compound  symmetry  functional  result
AgBO2  Cc  r2SCAN meta-GGA  avg. Bader charge (Ag) 0.62 e; avg. Bader charge (B) 2.43 e; avg. Bader charge (O) -1.53 e
potassium thallium beryllium fluoride KTlBe2F8  C2/m  r²SCAN shifted to the HSE06 gap  refractive index n_b at 589 nm 1.42; index of refraction for a-polarized light (589 nm) 1.43; RI (λ = 589 nm, ⊥ ab plane) 1.45